r²SCAN+rVV10 gives the band of the O-H stretch of weakly hydrogen-bonded OH bonded to Si (the higher in wavenumber of 2 such; one mode per cell) at the reacting site before the step Hf-O-H* + ZrCl4 → Hf-O-ZrCl3* + HCl (earlier: HfCl4 binds at O-H and loses Cl as HCl, then H2O replaces the grafted group's Cl with OH, releasing HCl (three times)) on α-cristobalite SiO2(101) with 4.9 single silanols per nm² (1.6 nm² cell) (remark: such values missed their lab check in r2SCAN+rVV10; rough for a hydrogen-bonded group) an anharmonic wavenumber (Morse estimate) of 3554 cm-1.

r²SCAN+rVV10 predicts that the band of the symmetric N-H stretch of weakly hydrogen-bonded NH2 bonded to Si (4 modes per cell) at the reacting site after the step N-H* + MoF6 → N-MoF5* + HF on (0001) surface of β-Si$_3$N$_4$ bearing 6.0 NH$_2$ and 6.0 NH per square nanometer (cell area 1.5 nm²) (remark: such values missed their lab check in r2SCAN+rVV10; the product may have lower forms; rough for a hydrogen-bonded group) has an anharmonic wavenumber (Morse estimate) of 3363 cm-1.